Simulation summary

compound & case & functional & remark & binding energy (positive if bound) relative to 4 separate atoms of interstitial H 8.1 Å into the Si0.5Ge0.5 (Fermi level at mid-gap of Si0.5Ge0.5) [eV] & binding energy (positive if bound) relative to 4 separate atoms of interstitial H 8.1 Å into the Si0.5Ge0.5 (Fermi level at the CBM of Si0.5Ge0.5) [eV] \\
\hline
Ge vacancy with added 4 H near the interface of pseudomorphic Si0.5Ge0.5 on Si(001) & 3.5 Å deep in Si₀.₅Ge₀.₅, measured from interface 1 & r²SCAN & one site in one model; not checked against measurements & 7.25 & 6.00 \\